DFT (PBE) run on tetragonal Hf2AgCd (space group #99), +1.5% biaxial strain in the (001) plane finished: density of states within about 0.2 eV of the Fermi level = 0.324 states/eV per atom, mean Fermi velocity = 5.322 10⁵ m/s, energy relative to the unstrained cell = 2.254 meV/atom, mean in-plane stress, positive in tension = 1.244 GPa
DFT (PBEsol) run on Cd2MnZnS4 (space group Cm) finished: magnetic moment = 0.62 μB per atom